Computed values

LAK gives ordered Ta3Ge0.5Si0.5 [Pm-3] a calculated energy band gap of 0.00 eV.
HSE06@PBE gives palmierite-type Ba3Nb2O8 a calculated energy band gap of 6.15 eV.
DFT-HSE06 predicts that an isolated sheet of 1T-HfSe2 [P-3m1] (1L nanosheet) has a calculated energy band gap of 1.20 eV. Measurements on bulk HfSe2 (CdI2 type, P-3m1) find a band gap of 1.13 eV (indirect, optical absorption).
PBE+D3(BJ) predicts that the ordered In0.2Ga0.8As(100) surface [Imm2] (8.3 Å thick layer) has a calculated energy band gap of 1.04 eV. Measurements on In0.2Ga0.8As (alloy, F-43m) find a band gap of 1.13 eV (film, 300 K, direct, epitaxial single crystal on (100) GaAs, n = 1e17 to 1e18 cm-3, electroreflectance).